Simulation summary

compound; space group; functional; remark; energy of mixing from ZnSe and ZnO in the F-43m structure [meV/atom]
tetragonal Zn₂SeO; P4̄m2; PET-OMAD-S (machine-learned potential); doubtful: the cell and its end members may not have kept one structure; 150.5
cubic Zn₄Se₃O; P4̄3m; revPBE+D3(BJ); -; 98.53